First-principles data

titanium selenide (Ti2Se) in No. 194 by DFT-r2SCAN -> formation energy from the elements -0.82 eV per atom
HfZr5C3N3 in P3m1 by r2SCAN-L -> formation energy from the elements -1.33 eV per atom
BiInS3 in P21/m by DFT-r2SCAN -> formation energy from the elements -0.60 eV per atom
yttrium titanium nitride (YTi2N3) in No. 164 by r2SCAN+D3(BJ)-ATM -> formation energy from the elements -1.91 eV per atom